Calculations on cubic NiAl(110) on hexagonal PrBr3(10-10) with r²SCAN+rVV10 with HSE06 band edges (remark: this method failed a lab check: a barrier's change between two metals on one substrate; 4f levels left out) yield an electron injection barrier of 1.00 eV and a hole injection barrier of 3.31 eV.
Calculations on RhSn on a diamond(111) substrate with r²SCAN with HSE06 band edges (remark: this method failed its lab check) yield an electron injection barrier of 4.08 eV and a hole injection barrier of 1.21 eV.
Calculations on CuPd(110)/tetragonal zirconia-structured HfO2(101) with r²SCAN+rVV10 with HSE06 band edges yield an electron injection barrier of 2.66 eV.
Calculations on orthorhombic CuSe2(001) on trigonal CaZn2P2(10-11) with r²SCAN+rVV10 with HSE06 band edges (remark: this method failed a lab check: a barrier's change between two metals on one substrate) yield an electron injection barrier of 1.49 eV and a hole injection barrier of 0.01 eV.
With r²SCAN+rVV10 with HSE06 band edges, we obtain for cubic NiAl(111) on orthorhombic perovskite GdGaO3(110) (remark: this method failed a lab check: a barrier's change between two metals on one substrate; 4f levels left out) an electron injection barrier of 2.04 eV and a hole injection barrier of 3.78 eV.
Calculations on NiSi on a diamond(110) substrate with r²SCAN with HSE06 band edges (remark: this method failed its lab check) yield an electron injection barrier of 4.39 eV and a hole injection barrier of 0.90 eV.
With r²SCAN+rVV10 with HSE06 band edges, we obtain for Imm2 Cu2SnTe3(010) on I41/amd ZrSiO4(100) (remark: this method failed a lab check: a barrier's change between two metals on one substrate) an electron injection barrier of 2.29 eV and a hole injection barrier of 4.20 eV.
Calculations on TiAl3 on an AlN(0001) substrate with r²SCAN with HSE06 band edges (remark: this method failed its lab check) yield an electron injection barrier of 2.94 eV and a hole injection barrier of 2.66 eV.
With r²SCAN+rVV10 with HSE06 band edges, we obtain for orthorhombic Cu2SnTe3(010) on tetragonal MnO2(110) (remark: this method failed a lab check: a barrier's change between two metals on one substrate) an electron injection barrier of 0.39 eV and a hole injection barrier of 1.38 eV.
Calculations on monoclinic Ta2Se3(10-1) on cubic CsHgF3(100) with r²SCAN+rVV10 with HSE06 band edges (remark: this method failed a lab check: a barrier's change between two metals on one substrate) yield an electron injection barrier of 0.15 eV and a hole injection barrier of 2.18 eV.
Calculations on Ni2Ge on a CdSe(10-10) substrate with r²SCAN with HSE06 band edges (remark: this method failed a lab check: a barrier's change between two contacts on one III–V crystal; this method failed a lab check: a barrier's change between two nitrides or other such compounds on Si or Ge) yield an electron injection barrier of 0.24 eV and a hole injection barrier of 1.17 eV.
Calculations on CuS on 6H-SiC(000-1) with r²SCAN with HSE06 band edges (remark: this method failed its lab check) yield an electron injection barrier of 2.08 eV and a hole injection barrier of 0.82 eV.
Calculations on tetragonal InBi(001) on orthorhombic ZnSiN2(100) with r²SCAN+rVV10 with HSE06 band edges (remark: this method failed a lab check: a barrier's change between two metals on one substrate) yield an electron injection barrier of 2.72 eV and a hole injection barrier of 2.16 eV.
With r²SCAN+rVV10 with HSE06 band edges, we obtain for orthorhombic CaAg(010) on trigonal Li2ZrF6(10-10) (remark: this method failed a lab check: a barrier's change between two metals on one substrate) an electron injection barrier of 0.52 eV and a hole injection barrier of 8.47 eV.
Calculations on V3Si on a Si(111) substrate with r²SCAN with HSE06 band edges (remark: this method failed its lab check) yield an electron injection barrier of 0.45 eV and a hole injection barrier of 0.66 eV.
With r²SCAN with hybrid band edges, we obtain for the GaN–a-Sc0.9Ba0.1O1.45 interface (remark: a learned potential made the glass; this method failed a lab check: barrier for electrons) an electron injection barrier of 1.789 eV.
Calculations on the GaAs–a-SrO interface with r²SCAN with hybrid band edges (remark: a learned potential made the glass; this method failed its lab check) yield an electron injection barrier of 1.093 eV and a hole injection barrier of 1.801 eV.
With r²SCAN with HSE06 band edges, we obtain for Mg2Cu on a H-terminated diamond(001) substrate (remark: this method failed its lab check) an electron injection barrier of 4.71 eV and a hole injection barrier of 0.59 eV.
Calculations on orthorhombic Zr2Se(100) on scheelite-type SrZnF4(112) with r²SCAN+rVV10 with HSE06 band edges (remark: this method failed a lab check: a barrier's change between two metals on one substrate) yield an electron injection barrier of 1.00 eV and a hole injection barrier of 6.66 eV.
Calculations on B in place of Ge or Si at the interface of NiSi0.5Ge0.5(010) on Si0.5Ge0.5(001) (1.62×10¹⁴ per cm²) with r²SCAN (remark: the Fermi level reaches a band edge; an idealized interface; this method failed its lab check) yield a barrier height for electrons (Φ_B,n) of 0.60 eV and a Schottky barrier height for holes of 0.00 eV.
Calculations on Li on a SiGe(110) substrate with r²SCAN with HSE06 band edges yield an electron injection barrier of 0.42 eV and a hole injection barrier of 0.62 eV.
With r²SCAN+rVV10 with HSE06 band edges, we obtain for face-centered cubic Al(100) on orthorhombic Li2PdO2(011) (remark: this method failed a lab check: a barrier's change between two metals on one substrate) an electron injection barrier of 1.20 eV and a hole injection barrier of 2.04 eV.
With r²SCAN with HSE06 band edges, we obtain for Y3Si5 on an InGaP2(001) substrate (remark: this method failed a lab check: a barrier's change between two contacts on one III–V crystal; this method failed a lab check: a barrier's change between two nitrides or other such compounds on Si or Ge) an electron injection barrier of 0.17 eV and a hole injection barrier of 1.56 eV.
With r²SCAN+rVV10 with HSE06 band edges, we obtain for orthorhombic BaPd(010) on hexagonal AlN(10-10) (remark: this method failed a lab check: a barrier's change between two metals on one substrate) an electron injection barrier of 3.07 eV and a hole injection barrier of 2.58 eV.
With r²SCAN+rVV10 with HSE06 band edges, we obtain for tetragonal Mo2B(001) on monoclinic ZnAs2(100) (remark: this method failed a lab check: a barrier's change between two metals on one substrate) an electron injection barrier of 0.61 eV and a hole injection barrier of 0.27 eV.
With HSE, we obtain for NiGe(212)/Ge(001) contact with C dopant atoms on interfacial Ge sites (1.55 × 10¹⁴ atoms per square centimeter) (remark: another sort of site lies lower; this method puts another site lower; a lone dopant may differ; an idealized interface; the same calculation in r2SCAN failed its lab check) a barrier height for electrons (Φ_B,n) of 0.62 eV and a Schottky barrier height for holes of 0.12 eV.
With r²SCAN+rVV10 with HSE06 band edges, we obtain for orthorhombic YGe(001) on cubic Cs2PtCl6(100) (remark: this method failed a lab check: a barrier's change between two metals on one substrate) an electron injection barrier of 1.18 eV and a hole injection barrier of 1.97 eV.
With r²SCAN+rVV10 with HSE06 band edges, we obtain for tetragonal Nb4N5(001) on monoclinic HgCdO2(11-1) (remark: this method failed a lab check: a barrier's change between two metals on one substrate) an electron injection barrier of -0.29 eV and a hole injection barrier of 2.14 eV.
Calculations on cubic HoTl(110) on tetragonal TmOI(001) with r²SCAN+rVV10 with HSE06 band edges (remark: this method failed a lab check: a barrier's change between two metals on one substrate; 4f levels left out) yield an electron injection barrier of 0.55 eV and a hole injection barrier of 3.46 eV.
With r²SCAN+rVV10 with HSE06 band edges, we obtain for orthorhombic TiGe2(010) on hexagonal BN(0001) (remark: this method failed a lab check: a barrier's change between two metals on one substrate) an electron injection barrier of 3.20 eV and a hole injection barrier of 2.32 eV.
Calculations on orthorhombic CaAg(111) on rhombohedral InGaZnO4(11-20) with r²SCAN+rVV10 with HSE06 band edges (remark: this method failed a lab check: a barrier's change between two metals on one substrate) yield an electron injection barrier of -0.05 eV and a hole injection barrier of 3.04 eV.
With r²SCAN+rVV10 with HSE06 band edges, we obtain for 1L-MoSSe (Se side down) contacted by HfN(100) (remark: this method failed a lab check: a barrier's change between two contacts, against spectra) an electron injection barrier of 0.385 eV and a hole injection barrier of 1.562 eV.